Computed values

compound, symmetry, system, method, remark, result
SiO2 (silicon dioxide), Ibam, "(010) biaxial strain, ε = -3.6%", DFT (r2SCAN), -, elastic strain energy 10.72 meV atom⁻¹; direction-averaged in-plane stress σip (positive for tension) -3.904 GPa
Sn2Pb3Se6, C2, in the Sn2Ge3Se6 lattice, DFT (PBEsol), without LO-TO splitting, highest phonon wavenumber at q = 0 (without LO–TO splitting) 195 cm^-1
YSc2In3S6, C2/m, -, HLE17, -, calculated band gap 1.21 eV
Ti2Nb2SeS, Imma, +1.12% shear strain between [010] and [001], r2SCAN+D3(BJ), -, mean distance to the closest neighbouring atom 2.565 angstrom; shortest center-to-vertex distance in the Nb coordination polyhedron 2.578 angstrom; longest Nb bond length in the first coordination shell 3.325 angstrom
CdCo3O4, R3m, -, DFT (LDA), not the ground state; doubtful: it includes the strain energy of another functional's geometry, enthalpy of formation -0.82 eV per atom
Ta2Ru2CN, Pm, -, hybrid DFT (HSE06), -, mean atomic volume 12.4 Å³ per atom
CaSeO4 (calcium selenate), I-4, -, DFT (r2SCAN), -, lowest zone-center optical phonon frequency (negative if imaginary) 49.44 cm^-1
In7AlN4P4, P3m1, -, DFT (PBEsol), -, lowest zone-center optical phonon frequency (negative if imaginary) 26.16 cm^-1
SrCa2NAs, P4/mmm, -, DFT (PBEsol), doubtful: the gap is so narrow that the bands may be inverted, CBM effective mass 0.11 m_e
In3Al2P2Sb3, R3m, uniaxial strain ε = +1.5% along [1-100], DFT (r2SCAN), -, elastic strain energy 1.182 meV atom⁻¹; longitudinal stress in uniaxial tension (+) or compression (−) 0.967 GPa
Ta5VPd4, Cmmm, -, DFT (PBEsol), doubtful: it relaxed to a cell whose proportions differ from the given one's by over 8%, mean atomic volume 15.9 Å³ per atom
Au2N2C2SO, Pm, -, r2SCAN+D3(BJ), -, calculated band gap 1.91 eV
Nb5Cr, Cmmm, at 5 gigapascals, DFT (r2SCAN), -, density of states within about 0.2 eV of the Fermi energy 1.180 states/eV per atom
HgZnO2, I-42d, in the CdZnO2 lattice, DFT (r2SCAN), -, mean distance to the closest neighbouring atom 2.014 angstrom; average Hg-site bond length (4 nearest neighbors) 2.244 angstrom
Sr2Y2CuAgSe6, Amm2, -, DFT (PBEsol), -, directional harmonic mean hole mass ⟨1/mh*⟩⁻¹ 0.397 m_e
Cu2NiSiO4, P2/m, uniaxial strain ε = +0.8% along [001], DFT (r2SCAN), -, magnetic moment per atom 0.25 Bohr magnetons per atom